{"compound": "(CH3)3CNH2(ads) → CH3C(CH2)(CH3)NH2(ads) + H(ads) on acetylacetonate-covered Ir(111) (3.1 ligands/nm²)", "system": "1.61 nm² cell, acac: acetylacetonate", "method": "rev-vdW-DF2", "remark": "this method missed its lab check on clean surfaces' barriers; the layer has a lower arrangement that the search missed; the layer rearranges into a higher form than its reference, and a lower one may exist; the search may have missed a lower arrangement of the layer; any barrier to entering the layer is left out", "transition-state energy referenced to the vapor-phase reactant [eV]": 0.22}
{"compound": "reaction Mo(PhEt)2* → Mo(cyclo[C(CHCH3)CHCHCHCHCH])(PhEt)* + H* on Mo(321) precovered with 0.6 PhEt per nm²", "system": "1.67 nm² cell, PhEt: ethylbenzene", "method": "RPBE//rev-vdW-DF2", "remark": "any barrier to entering the layer is left out", "transition-state energy referenced to the vapor-phase reactant [eV]": -1.43}